harmonic transition-state theory on rev-vdW-DF2 run on CH3C* + O* → CH2C* + OH* step on the (100) surface of Ir (remark: this method missed its lab check on barriers) finished: log10 of the forward rate constant in s⁻¹ (200 °C, per site at unit coverages) = 3.1, log10 of the forward rate constant in s⁻¹ (300 °C, per site at unit coverages) = 4.6, log10 of the forward rate constant in s⁻¹ (400 °C, per site at unit coverages) = 5.7, log10 of the backward rate constant in s⁻¹ (300 °C, per site at unit coverages) = 6.1
harmonic transition-state theory on r2SCAN+rVV10//rev-vdW-DF2 run on HCOOH* → CHOH* + O* on Rh(111) precovered with 3.0 PF3/nm², 1.01 nm² of surface per periodic cell (remark: the same calculation in rev-vdW-DF2 missed its lab check on clean surfaces' barriers; the barrier may be too high, as the path starts above the reactants' lowest state; the slab's lower magnetic state isn't used) finished: log10 of the forward rate constant in s⁻¹ (200 °C) = 1.3, log10 of the forward rate constant in s⁻¹ (300 °C) = 3.2, log10 of the forward rate constant in s⁻¹ (400 °C) = 4.5